Simulation summary

According to PBE+D3(BJ), an atomically thin sheet of 1T-tin(IV) selenide (layer count 3) has an ionization energy of 5.91 eV.
According to PBE, Sn<sub>2</sub>Si<sub>4</sub>C<sub>5</sub>Ge (No. 6) has a DOS within ~0.4 eV of E<sub>F</sub> of 0.091 states/eV per atom.
According to PBEsol, a neutral Si-on-Co antisite in IrCoSi4 (R-3m) (24-atom cell) has an average displacement of first-nearest-neighbor atoms away from the defect site of 0.161 Å and a largest displacement of a host atom of 0.169 Å.
According to PBEsol+D3(BJ), Al<sub>2</sub>NP(11-20) (No. 160) (3.4 Å thick) has an ionization energy of 5.93 eV.
According to PBE+D3(BJ), an atomically thin sheet of InTeI (No. 14) (number of layers: 1) has a calculated E<sub>g</sub> (direct) of 1.486 eV.
According to PBEsol, zinc blende gallium(III) phosphide(110) (3.9 Å thick) (remark: doubtful: it includes the strain energy of another functional's geometry) has a specific surface energy of 0.73 J/m^2. As measured, the (110) surface of GaP (F-43m) has a surface energy of 1.5 J/m² (single crystal, (110) face, indentation bend fracture).
According to r2SCAN, Sn substituting for Sb (site 2 of 3) in In6PSb5 (P-3m1) (6.67% Sn) (remark: doubtful: the k-mesh, or the interpolation on it, may be too coarse) has a DOS within ~0.4 eV of E<sub>F</sub> of 0.509 states/eV per atom.
According to RPBE, B2 ScRu (remark: doubtful) has a DOS within ~0.4 eV of E<sub>F</sub> of 0.901 states/eV per atom.
According to LDA, GeSi<sub>5</sub> (No. 12) has a calculated widest band gap in the vicinity of the Fermi level of 0.319 eV and a calculated energy gap between occupied and unoccupied states of 0.319 eV.
At the RPBE level, a neutral Mo vacancy (site 1 of 2) in molybdenum mononitride (No. 194) (in the nitrogen-rich limit, using a cell of 32 atoms) (remark: doubtful: it includes the strain energy of another functional's geometry) shows an E<sub>f</sub> of -0.12 eV.
According to WC, a (10-10) film of ZnO (about 11 Å thick, with Cu for the outermost Zn) has a DOS within ~0.2 eV of E<sub>F</sub> of 0.404 states/eV per atom and a maximum atom-resolved spin moment of 0.001 μ_B.
At the PBE+D3(BJ) level, a substitutional Al impurity at the Sn site in TaSnSe<sub>4</sub> (No. 164) (1/4 substitution) shows a DOS within ~0.4 eV of E<sub>F</sub> of 0.390 states/eV per atom.
According to PBEsol, Co<sub>3</sub>Ga(0001) (No. 194) (6.1 Å thick) has a work function of 4.93 eV.
According to PBEsol, GaAl<sub>2</sub>P<sub>3</sub>(11-20) (No. 156) (3.8 Å thick) has an electron affinity χ of 3.70 eV.
At the WC level, a substitutional As impurity at the N site (site 3 of 6) in GaAlN<sub>2</sub> (No. 1) (1/12 substitution) (remark: doubtful: it includes the strain energy of another functional's geometry) shows a ΔE<sub>sub</sub> of 4.33 eV.
At the PBE+D3(BJ) level, Sb4Se3Te3 (Pm) shows an electron band mass of 0.24 m_e.
At the PBEsol+D4 level, a (10-10)-oriented slab of magnesium telluride (roughly 7 Å in thickness, outermost Te sites occupied by S) shows an electron affinity χ of 3.97 eV.
At the PBEsol level, a substitutional Ge impurity at the Al site (next to 3 Al) in La<sub>2</sub>Al<sub>3</sub>In (No. 25) (1/12 substitution) shows a cell parameter a of 4.309 Å, a lattice parameter b of 4.497 Å, a lattice parameter c of 7.809 Å, an average distance from the dopant site to its 3 nearest neighbors of 2.556 Å and a relative change in mean atomic volume of 3.693 %.
At the PBEsol level, a neutral Al-on-Ga antisite in GaAl<sub>4</sub>N<sub>5</sub> (No. 160) (40 atoms/cell) shows a calculated widest band gap in the vicinity of the Fermi level of 2.955 eV and a calculated energy gap between occupied and unoccupied states of 2.955 eV.
According to PBE0@PBE, Ga<sub>4</sub>Al<sub>3</sub>InN<sub>8</sub> (No. 166) has a calculated energy gap of 3.04 eV.
At the PET-MAD-S 1.6 (machine-learned potential) level, a neutral As vacancy (site 1 of 3) in In<sub>2</sub>Ga<sub>2</sub>PAs<sub>3</sub> (No. 25) (32-atom supercell, elemental reference states) shows an E<sub>f</sub> of 2.74 eV.
At the MACE-MPA-0 (machine-learned potential) level, Pb<sub>4</sub>SnSe<sub>4</sub>Te (No. 160) shows a mean atomic volume of 30.7 A^3/atom.
According to EAM (force field), PtCu<sub>2</sub>(100) (No. 139) (4.1 Å thick) (remark: doubtful: the cell's symmetry or starting geometry may have kept it from a lower structure) has a specific surface energy of 2.44 J/m^2.
At the PBEsol level, the (100) surface of ZrPtSi2 (Pmn21) (4.1 Å film) shows an average nearest-neighbor distance of 2.499 Å, a distance between the top and bottom atomic planes of the slab of 2.285 Å and a minimum interatomic distance of 2.416 Å.